Calculated properties

MoPd12 (space group Im-3), (001) surface, 11.0 Å film / TM / electron work function: 4.96 eV
Sc$_{2}$InS, slab cut parallel to the (11-20) plane, thickness: approx. 9 Å, indexing: ordered cell, substitution: Se for outermost S / DFT-PBEsol / electron work function: 3.15 eV
VTi3C3N (space group R3m), (11-20) surface, 6.0 Å film / hybrid DFT (HSE06) / electron work function: 3.68 eV
tetragonal TiV$_{2}$(110) slab (space group I4/mmm), thickness t = 10.7 Å / hybrid DFT (HSE06) / electron work function: 4.79 eV
FeCo6Ni2, (001) film, about 10 Å thick (on the ordered crystal's own axes), with Pt for the outermost Co / hybrid DFT (HSE06) / electron work function: 4.88 eV
monoclinic ZrTa$_{5}$Ru$_{6}$(001) slab (space group P2/m), thickness t = 20.4 Å / HISS / electron work function: 4.96 eV
cubic V$_{2}$MoFe(110) slab (space group Fm-3m), thickness t = 6.2 Å / DFT (r2SCAN) / electron work function: 4.76 eV
Rh$_{6}$CoPt$_{2}$, slab cut parallel to the (100) plane, with a thickness of about 11 Å, orientation given in the ordered crystal's own axes / DFT-PBEsol / electron work function: 4.90 eV